Simulation summary

PtNiSi2 (space group Pmn21), Fe substituting for Ni, 12.5% Fe / LDA / density of states within about 0.4 eV of the Fermi level: 0.300 states/eV per atom
SnGeO4 (space group Cmmm), (010) surface, 10.0 Å film / PW91 (remark: doubtful: it includes the strain energy of another functional's geometry) / surface energy: 1.02 J/m2